4H-carborundum, magnesium–boron defect pair (Mg_Si–B_Si), 4H polytype, charge 0, spin 3/2, on the quasi-cubic site of Si and the quasi-cubic site of Si, about C1 symmetry, nucleus: Si with 4 C at 1.85 to 1.88 Å, 5.08 Å from the atom with the most spin | r2SCAN on HSE06 geometries (remark: the ground state is unsure; the isotropic part lacks core polarization) | A_iso(²⁹Si) 8.96 MHz | anisotropic part b of the silicon-29 hyperfine interaction (where A∥ = a + 2b) -0.39 MHz
beta-trisilicon tetranitride, iridium interstitial (Ir_i), charge +2, spin 1/2, about Ci symmetry, nucleus: Si with 4 N at 1.71 to 1.76 Å, 3.51 Å from the atom with the most spin, mean of 2 alike | DD-PBE0 on HSE06 geometries (remark: the isotropic part lacks core polarization) | A_iso(²⁹Si) 4.17 MHz | anisotropic part b of the silicon-29 hyperfine interaction (where A∥ = a + 2b) -0.43 MHz